Calculated properties

crystal  system  theory  remark  result
otherwise H-covered GaN(0001)  reaction AlCH3(g) + NH2* → NH(AlH(CH3))* (insertion in a surface bond) at a surface Ga atom, H on three top atoms in four, a neighbouring Ga bears H, 1.05 nm² cell  rev-vdW-DF2//r2SCAN+rVV10  not checked against measurements; the surface rearranged as it relaxed  adsorption energy before reaction (negative if bound) -3.46 eV; E_rxn (product vs. separated reactants) -3.06 eV
bare Cu(100) surface  ordered monolayer of the thiol C10H5F17S (R-SH → RS* + ½ H2, R = 1H,1H,2H,2H-perfluorodecyl), packing density 2.63 molecules/nm², 1 per supercell  rev-vdW-DF2  this kind of calculation missed its lab check; without the metal adatoms that real thiolates bind; such changes were mostly too negative  coating-induced work function change -0.94 eV